DFT results

Formula; Space group; System; Method; Remark; Result
HfZrO4; Pc; C on O's site next to La on Hf's site, polar orthorhombic phase, Hf and Zr in alternate (001) planes, charge 0, spin 1/2, on the O site with 2 Hf and 2 Zr at a mean 2.19 Å, about C1 symmetry, nucleus: Zr with 7 O at 2.00 to 2.58 Å and 1 C at 2.15 Å, 2.15 Å from the atom with the most spin; r2SCAN on HSE06 geometries; this charge is never the stable one; N↑ − N↓ in the atom's Voronoi cell 0.002 electrons
monoclinic HfO2; -; barium substituting for hafnium adjacent to hydrogen in an interstitial position, charge 0, spin 1/2, about C1 symmetry, nucleus: Hf with 8 O at 2.04 to 2.88 Å, 2.15 Å from the atom with the most spin; HSE06 hybrid DFT; this charge is never the stable one; "N↑ − N↓ in the atom's Voronoi cell -0.007 electrons; integrated p spin density inside the atomic PAW sphere -0.001 electrons; d-orbital spin population in the atom's PAW sphere -0.006 electrons"
monoclinic ZrO2; -; yttrium substituting for zirconium adjacent to yttrium substituting for zirconium, charge -1, spin 1/2, about C1 symmetry, nucleus: Y with 7 O at 2.18 to 2.32 Å, part of the defect, 2.27 Å from the atom with the most spin; PBEsol on HSE06 geometries; this charge is never the stable one; N↑ − N↓ in the atom's Voronoi cell -0.005 electrons
4H-SiC; P63mc; boron substituting for carbon adjacent to germanium substituting for silicon, 4H polytype, charge +1, spin 1, on the hexagonal site of Si and the quasi-cubic site of C, about C1 symmetry, nucleus: Ge with 3 C at 1.94 to 1.96 Å and 1 B at 2.04 Å, part of the defect, 2.04 Å from the atom with the most spin; HSE06 hybrid DFT; the ground state is unsure; "N↑ − N↓ in the atom's Voronoi cell 0.085 electrons; l = 0 projected spin population in the atom's PAW sphere -0.001 electrons; integrated p spin density inside the atomic PAW sphere 0.075 electrons; d-orbital spin population in the atom's PAW sphere 0.016 electrons"
wurtzite GaN; P63mc; interstitial Pt, charge +3, spin 1/2, about C1 symmetry, nucleus: Pt with 6 N at 2.05 to 2.40 Å and 4 Ga at 2.40 to 2.71 Å, part of the defect and with the most spin; DD-PBE0 on HSE06 geometries; this charge is never the stable one; N↑ − N↓ in the atom's Voronoi cell 0.461 electrons
C; Fd-3m; Y on C's site, charge 0, spin 1/2, about Cs symmetry, nucleus: C with 4 C at 1.51 to 1.56 Å, 2.2 Å from the atom with the most spin, mean of 2 alike; r2SCAN on HSE06 geometries; -; N↑ − N↓ in the atom's Voronoi cell 0.022 electrons
diamond cubic Si; -; boron substitutional adjacent to a selenium substitutional, charge 0, spin 1/2, about Cs symmetry, nucleus: Si with 4 Si at 2.36 Å, 8.07 Å from the atom with the most spin, mean of 2 alike; PBEsol on HSE06 geometries; probably depends on the cell's size; N↑ − N↓ in the atom's Voronoi cell 0.005 electrons
rutile SnO2; P42/mnm; Mo on Sn's site, charge +1, spin 1/2, about D2h symmetry, nucleus: Mo with 6 O at 1.94 to 1.99 Å, part of the defect and with the most spin; r2SCAN on HSE06 geometries; -; N↑ − N↓ in the atom's Voronoi cell 0.814 electrons
zinc blende GaAs; F-43m; silicon substituting for gallium adjacent to a gallium-site vacancy, charge -1, spin 1/2, about C1 symmetry, nucleus: Ga with 4 As at 2.46 to 2.49 Å, 5.87 Å from the atom with the most spin; DD-PBE0 on HSE06 geometries; -; N↑ − N↓ in the atom's Voronoi cell 0.026 electrons
rutile (TiO2); -; cobalt substituting for titanium, charge 0, spin 1/2, about C1 symmetry, nucleus: Ti with 6 O at 1.88 to 2.01 Å, 3.5 Å from the atom with the most spin; HSE06 hybrid DFT; a lower, rearranged state exists; "N↑ − N↓ in the atom's Voronoi cell -0.001 electrons; integrated p spin density inside the atomic PAW sphere -0.001 electrons; d-orbital spin population in the atom's PAW sphere -0.001 electrons"
HfSiO4; I41/amd; aluminum substituting for silicon adjacent to phosphorus substituting for silicon, charge -1, spin 1/2, about C1 symmetry, nucleus: Hf with 8 O at 2.10 to 2.27 Å, 3.49 Å from the atom with the most spin; HSE06 hybrid DFT; this charge is never the stable one; "N↑ − N↓ in the atom's Voronoi cell 0.008 electrons; d-orbital spin population in the atom's PAW sphere 0.008 electrons"
zinc blende GaP; F-43m; oxygen substituting for phosphorus adjacent to a gallium-site vacancy, charge 0, spin 1, about C3v symmetry, nucleus: Ga with 4 P at 2.36 to 2.39 Å, 2.36 Å from the atom with the most spin, mean of 6 alike; DD-PBE0 on HSE06 geometries; -; N↑ − N↓ in the atom's Voronoi cell 0.021 electrons
zinc blende InP; -; carbon substituting for phosphorus adjacent to a phosphorus-site vacancy, charge +1, spin 1/2, about Cs symmetry, nucleus: In with 4 P at 2.55 to 2.59 Å, 4.11 Å from the atom with the most spin, mean of 2 alike; DD-PBE0 on HSE06 geometries; this charge is never the stable one; N↑ − N↓ in the atom's Voronoi cell 0.009 electrons